First-principles data

r2SCAN gives rhombohedral Mo1 N1 Si62 in R3m, rhombohedral a bulk modulus of 97 GPa.